Calculated properties

- a shorted capacitor of wurtzite Al0.67Sc0.33N (0001) between Ir(111) electrodes, 8 cation planes thick, ordered alloy with zigzag chains of the rarer cation, fcc Ir strained to fit the film, abrupt single-domain model, polarized from bottom to top, with one N vacancy in the outermost layer at the top interface, one per 55 Å², neutral cell: RPBE on r²SCAN+rVV10 geometries (remark: not checked against measurements) uncorrected E_vac relative to N₂ at 0 K 1.62 eV
- shorted MIM capacitor with a wurtzite Al₀.₆₇Sc₀.₃₃N(0001) dielectric and Pt(111) electrodes, 8 cation planes thick, ordered alloy with zigzag chains of the rarer cation, fcc Pt strained to fit the film, abrupt single-domain model, polarized from bottom to top, with one N vacancy in the layer of cation plane 6 from the bottom, one per 55 Å², neutral cell: r²SCAN+rVV10 (remark: not checked against measurements) uncorrected E_vac relative to N₂ at 0 K 3.97 eV, net electrons gained by the bottom electrode's host atoms from the defect (QTAIM) 0.11, defect-to-top-electrode electron transfer (Bader, electrode atoms only) 0.27
- short-circuited Ru(0001)/Pca2_1-ZrO₂(111)/Ru(0001) heterostructure, 6 cation planes thick, hcp Ru strained to fit the film, abrupt single-domain model, polarization counted from cubic fluorite, polarized from bottom to top, with one O vacancy just above cation plane 4 from the bottom (by its place in the cubic fluorite), on a site that is fourfold in the bulk, one per 46 Å², neutral cell: PBEsol on r²SCAN+rVV10 geometries (remark: not checked against measurements) uncorrected E_vac relative to O₂ at 0 K 5.87 eV
- short-circuited Ru(0001)/Pca2_1-HfO₂(111)/Ru(0001) heterostructure, 6 cation planes thick, hcp Ru strained to fit the film, abrupt single-domain model, polarization counted from cubic fluorite, polarized from bottom to top, with one O vacancy just above cation plane 5 from the bottom (by its place in the cubic fluorite), on a site that is fourfold in the bulk, one per 45 Å², neutral cell: PBEsol on r²SCAN+rVV10 geometries (remark: not checked against measurements; includes a slide or shear of the stack) uncorrected E_vac relative to O₂ at 0 K 5.81 eV